Calculations on tetragonal PbSn$_{2}$O$_{6}$ (P4$_{2}$/mnm, no. 136) with DFT (r2SCAN) yield a shear modulus of 81 GPa and a Young's modulus of 211 GPa.